Calculated properties

According to HSE06, SrLaRh2O6 [Imm2] has a sizes of the largest moments within atomic spheres (Rh) of 0.55 μB.
At the HSE06 + spin-orbit coupling level, In<sub>2</sub>ZnAg<sub>2</sub>S<sub>5</sub> [Cm, no. 8] shows a undoped conductivity over relaxation time (best conducting, 600 K) of 3.7e-05 ×10¹⁸ per Ω m s, a undoped conductivity over relaxation time (second, 600 K) of 2.4e-05 ×10¹⁸ per Ω m s and a undoped conductivity over relaxation time (third, 600 K) of 2.2e-05 ×10¹⁸ per Ω m s.
At the r2SCAN level, AuPtCa<sub>6</sub> [Amm2, no. 38] shows a field gradient Vzz (Pt) of 8.12 ×10²¹ V/m², a field gradient's asymmetry (Pt) of 0.07, a field gradient Vzz (Au) of 10.5 ×10²¹ V/m², a field gradient's asymmetry (Au) of 0.01, a quadrupole coupling size (Au) of 139 MHz and a highest NQR line (Au) of 69.4 MHz.
According to r2SCAN, AuPt<sub>6</sub>Rh [P4/mmm, no. 123] has a field gradient Vzz (Au) of 3.15 ×10²¹ V/m², a field gradient's asymmetry (Au) of 0.00, a quadrupole coupling size (Au) of 41.6 MHz and a highest NQR line (Au) of 20.8 MHz.
At the r2SCAN + spin-orbit coupling level, ScMn2Ge2 [I4/mmm] shows a magnetic anisotropy constant of 0.20 MJ/m³ and a magnetic anisotropy energy of 0.051 meV per magnetic atom.
At the r2SCAN level, Sr2MgMoO6 [I4/m] (at 300 K) shows a lattice thermal conductivity of 2.1 W/(m K), an isotopically pure lattice thermal conductivity of 2.1 W/(m K), a lattice thermal conductivity in 100 nm grains of 2.0 W/(m K), a lattice thermal diffusivity of 0.78 mm²/s and a heat capacity weighted anharmonic linewidth percent of frequency of 5.4.
According to r2SCAN + spin-orbit coupling, Cr2IrC [R3m] has an orbital moments (spins along [1 0.50 −0.08], Ir) of 0.031 μB and an orbital moments (spins along b, Ir) of 0.014 μB.
According to HSE06, ZrCl3 [P63/mcm] (remark: in its own antiferromagnetic order) has a net moment of 0.00 μB/atom.
According to HSE06 + spin-orbit coupling, an InAlN (In fraction 0.375)/InAlN (In fraction 0.25) heterostructure grown on In<sub>0.375</sub>Al<sub>0.625</sub>N(0001) (remark: this method failed a lab check: barrier for holes) has a hole barrier from the first layer into the second of 0.102 eV.
At the r2SCAN + spin-orbit coupling level, GaMnCr<sub>4</sub> [C2/m, no. 12] shows an orbital moments (spins along [0.18 0 1], Mn) of 0.009 μB and an orbital moments (spins along [1 0 0.54], Mn) of 0.008 μB.
According to r2SCAN shifted to the HSE06 gap, PtBiSr<sub>2</sub>O<sub>6</sub> [C2/m, no. 12] has a direct absorption at 589 nm of 11 per μm.
At the HSE06 + spin-orbit coupling level, holes in NbLuO<sub>4</sub> [C2/m, no. 12] (remark: The holes are so heavy that they may hop rather than move in bands, which the calculation assumes) shows a Seebeck coefficient at 900 K (doping 1e+18 per cm³) of 896 μV/K, a Seebeck coefficient at 900 K (doping 1e+19 per cm³) of 698 μV/K, a Seebeck coefficient at 900 K (doping 1e+20 per cm³) of 499 μV/K and a Seebeck coefficient at 900 K (doping 1e+21 per cm³) of 299 μV/K.
According to r2SCAN, Ir<sub>5</sub>Rh<sub>2</sub>Cr [I4/mmm, no. 139] has a mean spins by Hirshfeld partitioning (Cr) of 2.21 μB.
According to r2SCAN+rVV10, C49 ZrSi<sub>2</sub>(010)/tetragonal BaAu<sub>2</sub>O<sub>4</sub>(112) has an interface dipole of -1.09 eV.
At the r2SCAN level, Au-197 Moessbauer spectrometry of GaAuV<sub>4</sub>N<sub>2</sub> [P-6m2, no. 187] shows a quadrupole splitting (Au) of -1.95 mm/s, a field gradient Vzz (Au) of -18.4 ×10²¹ V/m² and a field gradient's asymmetry (Au) of 0.00.
According to r2SCAN + spin-orbit coupling, MnSrOS [Cmc2<sub>1</sub>, no. 36] has an orbital moments (spins along [3 −2 0], Mn) of 0.003 μB and an orbital moments (spins along c, Mn) of 0.004 μB.
According to r2SCAN, CuAlGeS4 [I-4] has a rms displacement along one axis at 298 K (Cu) of 0.118 Å, a rms displacement along one axis at 298 K (Al) of 0.093 Å, a rms displacement along one axis at 298 K (Ge) of 0.085 Å and a rms displacement along one axis at 298 K (S) of 0.094 Å.
According to r2SCAN + spin-orbit coupling, Al<sub>2</sub>MnTi<sub>6</sub> [P-62m, no. 189] has an orbital moments (spins along c, Mn) of 0.009 μB and an orbital moments (spins along [210], Mn) of 0.006 μB.
According to r2SCAN, Ir-193 Moessbauer spectrometry of GaIr<sub>3</sub>Ca<sub>2</sub> [R-3m, no. 166] has a quadrupole splitting (Ir) of -4.11 mm/s, a field gradient Vzz (Ir) of -26.3 ×10²¹ V/m² and a field gradient's asymmetry (Ir) of 0.27.
According to r2SCAN + spin-orbit coupling, Al<sub>2</sub>NiFe [P4/mmm, no. 123] has a magnetic anisotropy constant of -0.16 MJ/m³ and a magnetic anisotropy energy of -0.048 meV per magnetic atom.
According to r2SCAN+rVV10 with HSE06 band edges, I41/amd YVO4(100) on Fm-3m PbS(111) (remark: this method missed its lab check) has a conduction offset (film less substrate) of -0.06 eV.
At the r2SCAN level, AuNiBa<sub>2</sub>N [P4/mmm, no. 123] shows a field gradient Vzz (Au) of -8.37 ×10²¹ V/m², a field gradient's asymmetry (Au) of 0.00, a quadrupole coupling size (Au) of 111 MHz and a highest NQR line (Au) of 55.4 MHz.
At the r2SCAN with HSE06 band edges level, vanadium replacing Tb in Tb<sub>3</sub>ONSe<sub>2</sub> [C2/m, no. 12] (site 4i at 0.39 0 0.06) (remark: further charges may be stable) shows a classical barrier to nonradiative capture (electron capture at charge +2) of 0.20 eV.
At the r2SCAN with HSE06 band edges level, Nb<sub>Zr</sub> in ZrMgN<sub>2</sub> [R-3m, no. 166] shows a transition level above valence band (+1/0) of 2.04 eV and a transition level below conduction band (+1/0) of 0.00 eV.
At the r2SCAN level, Au-197 Moessbauer spectrometry of AuAg<sub>2</sub>MgY<sub>4</sub> [R-3m, no. 166] shows a quadrupole splitting (Au) of 1.01 mm/s, a field gradient Vzz (Au) of 9.51 ×10²¹ V/m² and a field gradient's asymmetry (Au) of 0.00.
At the r2SCAN level, Ga<sub>2</sub>CoFe [I4/mmm, no. 139] shows a mean spins with what they induce (Co) of 0.68 μB.
At the r2SCAN+rVV10 level, BiYTe<sub>3</sub> [R3m, no. 160] shows a rms displacement along one axis at 0 K (Y) of 0.042 Å, a rms displacement along one axis at 0 K (Bi) of 0.038 Å and a rms displacement along one axis at 0 K (Te) of 0.040 Å.
In experiments on Dy (P63/mmc), the ordered moment is 9.5 μB (for Dy, same in ferromagnetic and helical states, neutron diffraction). At the HSE06 level, α-Dy (remark: 4f moments left out) shows a spin moment of Dy of 0.38 μB.
According to r2SCAN, Eu2Ni2Br [P-6m2] has a mean Bader basin volume (Eu) of 21.8 Å³, a mean Bader basin volume (Ni) of 19.6 Å³ and a mean Bader basin volume (Br) of 35.8 Å³.
At the r2SCAN with hybrid band edges level, amorphous Al0.9Y0.1O0.91N0.39 on GaN (remark: a learned potential made the glass; this method missed its lab check) shows a hole barrier of 0.323 eV.
At the r2SCAN + spin-orbit coupling level, ZnIr<sub>2</sub>CoSc<sub>4</sub> [R-3m, no. 166] shows an orbital moments (spins along c, Co) of 0.045 μB and an orbital moments (spins along a, Co) of 0.043 μB.
According to r2SCAN, Ho4IrIn [F-43m] has a field gradient Vzz (Ir) of 28.7 ×10²¹ V/m², a field gradient's asymmetry (Ir) of 0.00, a quadrupole coupling size (Ir) of 566 MHz and a highest NQR line (Ir) of 283 MHz.